r2SCAN predicts that the B-decorated (213̄1) twin boundary of hcp-Ru (1.07 solute atoms/nm²) (remark: this method missed its lab check) has an impurity segregation energy at its preferred segregation site, relative to its preferred site in bulk ruthenium (negative if bound) of -2.27 eV.